DFT results

Crystal, System, Method, Remark, "max. Ar depth relative to the highest host atom (positive below, negative above) [Å]", Minimum projectile–W distance along the trajectory [Å], Largest recoil energy imparted to any one tungsten atom of the target [eV]
pristine W(110), "one impact of a neutral 50 eV Ar atom, approach at 30° from perpendicular, extrapolated incoming path passing two first-layer W atoms at 1.73 and 0.96 Å, target temperature 0 K", r2SCAN molecular dynamics, "one trajectory, not a mean", -0.61, 1.44, 14.54